Computed values

baddeleyite-type HfO2, Te_{O} defect, on the O site with 3 Hf neighbours at a mean 2.08 Å, net spin 1 μB at charge +3 and 0 μB at charge +2, in a metastable form at charge +3 by HISS (remark: it has rearranged away from the named sites; one charge is never the lowest (negative U)) -> ΔQ (+3/+2) 2.47 amu^½ Å, maximum atomic displacement between charge states +3 and +2 0.26 Å